{"compound": "InGaZnO₄ in the amorphous phase", "system": "In atom (bonded to 5 O; 3.80 Å from the defect) at an O vacancy (charge +2; the missing O was bonded to 1 In, 1 Ga and 2 Zn; nearest metals Ga at 2.0 Å, Zn at 2.1 Å, Zn at 2.2 Å, In at 2.4 Å and Ga at 3.5 Å)", "method": "r²SCAN", "remark": "not checked against measurements; a learned potential made the glass; without the cell's charged background, about 0.2 eV higher per unit of positive charge; with the core hole its sign may differ", "initial-state In 1s binding-energy shift (relative to its element's mean in the defect-free film) [eV]": 0.40, "initial-state In 1s binding-energy shift (relative to the same atom without the defect) [eV]": 0.53}